Simulation summary

V3Mo8 [No. 12], (100) surface, 9.4 Å thick film; DFT (r2SCAN); specific surface energy 3.28 J/m²